Simulation summary

Crystal	Space group	Case	Theory	Remark	Result
Mo(110)/bcc-Ta(110) (coincidence interface, interfacial solute: Zn)	-	solute on the most open Mo site, interfacial coverage 1 atom / 0.63 nm², surface cells matched 9:8, rotation 19.5°, Ta strained 1.1% and 1.1%	r2SCAN meta-GGA	not checked against measurements; an idealized interface, with no sites tried inside the Ta; an atom of the conductor has entered the other material	E_seg vs. substitutional solute in bulk Mo (E_seg < 0: segregation favored) -0.38 eV
amorphous SiO2 surface with 4.1 fluorine atoms per square nanometer	-	etch step (*O)SiF3 + FNO(g) → *ONO + SiF4(g) (FNO breaking the last Si-O back bond; once the site has reacted with 2 HF), at the Si atom initially coordinated to three F at 1.56, 1.57 and 1.57 Å and one O at 1.60 Å, breaking the 1.60 Å bond, 1.45 nm² supercell	HSE06-D3(BJ)//r2SCAN+rVV10	r2SCAN+rVV10 missed its lab check on barriers; a lower path may exist; one patch of a glass that a learned potential made; one site of one small amorphous model; the surface is metastable, as it has a lower form	activation energy from the adsorbed state 0.73 eV; energy of the transition state with respect to the infinitely separated reactants 0.38 eV; backward barrier from the surface-bound products 0.17 eV
amorphous In2O3	-	O atom (bonded to 4 In; 3.56 Å from the defect) at an O vacancy (charge 0; the missing O was bonded to 4 In; nearest metals In at 2.0 Å, In at 2.2 Å, In at 2.5 Å, In at 2.5 Å and In at 3.4 Å)	LAK on r2SCAN geometries	such values missed their lab check; a learned potential made the glass; it may ionize in a larger cell	¹⁷O quadrupolar coupling constant C_Q -3.01 MHz
SiH3SiHSiH3 adsorbed on Si-terminated TaSi2(10-12) precovered with 6.5 I per nm²	-	1.53 nm² cell	r2SCAN+rVV10//rev-vdW-DF2	the same calculation in rev-vdW-DF2 missed its lab check on clean surfaces; the surface itself rearranges; the layer rearranges into a higher form than its reference, and a lower one may exist; an adsorbate has partly split; the search may have missed a lower arrangement of the layer	formation energy with SiH4(g) and H2(g) as reference states 0.59 eV
reduction [V(NH3)(H2O)5]³⁺ + e⁻ = [V(NH3)(H2O)5]²⁺ in aqueous solution	-	-	ωB97M-V/C-PCM//B3LYP-D4 with no outer waters and a literature proton hydration energy	the same calculation in ωB97M-V/SMD missed its lab check	E° vs SHE 1.20 V
cleavage of the Si–Si bond in the Si cluster model SiH2(SiH3)-SiH3 by aqueous HF2⁻	-	no additional explicit H2O molecules, 1 mol/L etchant, associative route	DLPNO-CCSD(T)/CBS//B3LYP-D4 plus ωB97M-V/SMD solvation	this method missed its lab check; with so few waters the barrier may be far off	Δ‡G at 25 °C (greatest increase from the reactants or any preceding local minimum) 82.7 kJ/mol; log10(k_Eyring/s⁻¹) per bond at 25 °C with 1 mol/L etchant -1.7
amorphous In-Ga oxide (In:Ga = 2:1)	-	Ga atom (bonded to 5 O; 3.38 Å from the defect) at interstitial H (charge -1; as a hydroxyl; nearest metals In at 2.1 Å, In at 2.4 Å, In at 2.4 Å, In at 2.7 Å and In at 2.8 Å)	LAK on r2SCAN geometries	such values missed their lab check; a learned potential made the glass; the structure isn't a minimum in HSE06; it may ionize in a larger cell; metals trap two of the electrons, and in HSE06 such forms are almost never as stable as charge +1	quadrupole interaction constant C_Q of the ⁷¹Ga nucleus -18.0 MHz
TS2 (Si–Ge hydrolysis assisted by NH3, SiGe model cluster Si(GeH3)2(OH)-GeH3, aqueous phase)	-	3 further explicit waters, etchant at 1 mol/L, direct path with no adduct; at this point: H transfer	ωB97M-V/SMD//B3LYP-D4	-	net atomic charge of the silicon centre from intrinsic atomic orbitals 1.11 e; IAO-derived partial atomic charge on the Ge being displaced -0.10 e
Cl diffusion along the Σ13 (431)[-111] symmetric tilt grain boundary in bcc Mo	-	-	r2SCAN meta-GGA	this method missed its lab check	segregation energy referenced to the solute's lowest-energy site in bulk Mo (negative values favor segregation) -1.74 eV
wurtzite zinc(II) oxide	-	complex formed by a Na-for-Zn substitution and a N-for-O substitution, energetically preferred configuration in each charge state	DD-r2SCAN	its two charges lie on unlike sites or axes; not checked against measurements	E(2+/1-) - E_VBM 1.36 eV; pressure coefficient of ε(+2/-1) − EV -38 meV/GPa; pressure coefficient of EC − ε(+2/-1) 53 meV/GPa
excess boron atom in a-Ti35Si22N43	-	mean of per-cell values, not corrected for tunneling	RPBE + harmonic transition-state theory on rescaled r2SCAN geometries and vibrations	not checked against measurements; a most stable site has a host atom moved to another place, and a lower one may have been missed; an unconverged hop may be higher; for H in metallic glasses such barriers are mostly above the measured ones; a learned potential made the glass; may be off by several orders of magnitude	log₁₀(D/m² s⁻¹) at 25 °C -41.0; log₁₀(D/m² s⁻¹) at 100 °C -34.1; log₁₀(D/m² s⁻¹) at 400 °C -21.8
carbon (C)	Fd-3m	substitutional In atom, charge +1, spin 1, about C3v symmetry, nucleus: C with 4 C at 1.52 to 1.54 Å, 3.67 Å from the atom with the most spin, mean of 6 alike	DD-PBE0 on HSE06 geometries	-	isotropic ¹³C hyperfine coupling constant 2.61 MHz; dipolar ¹³C hyperfine coupling constant T (A∥ = a_iso + 2T) 0.98 MHz; net spin within the atom's Voronoi cell 0.012 electrons
4H-silicon carbide	-	complex formed by a N-for-C substitution and a Mg-for-Si substitution, 4H polytype, charge 0, spin 1/2, on the hexagonal site of C and the quasi-cubic site of Si, about C1 symmetry, nucleus: C with 3 Si at 1.85 to 1.87 Å and 1 Mg at 2.18 Å, with the most spin	r2SCAN on HSE06 geometries	-	net spin within the atom's Voronoi cell 0.495 electrons
aqueous conversion of [Cd(C4H4O6)(OH)(H2O)2]⁻ (distorted octahedral, singlet, ligand bound by 2 alcohol OH and 1 carboxyl O, protonated at coordinated alcohol O ×2) to [Cd(C4H4O6)(OH)(H2O)]⁻ (tetrahedral, singlet, ligand bound by 1 alcohol OH and 1 carboxyl O, protonated at alcohol O and coordinated alcohol O)	-	balanced by liquid water; ligand, in any protonation state: L-tartrate	ωB97M-V/SMD//B3LYP-D4 with no outer waters	not checked against measurements	ΔG° at 25 °C 10.1 kJ/mol
N_1 on Ru(10-10)	-	-	GGA-PBEsol	-	minimum adatom–Ru distance in the ground-state adsorption geometry 1.90 Å; Δz from the clean surface's topmost atom, at the most stable binding site 0.92 Å; Bader charge in the most favourable adsorption site -0.84 e; magnitude of the adatom's Hirshfeld magnetic moment (spin only) at the lowest-energy site 0.00 μB
zinc-blende GaP	F-43m	Li on Ga's site, net spin 1 μB at charge -1 and 0 μB at charge -2	HISS	from an extrapolated curve; such values missed their lab check	structural relaxation energy of the q = -1 state from the atomic positions of the q = -2 state 0.27 eV; Huang–Rhys factor in charge state -1, starting from the geometry of charge state -2 13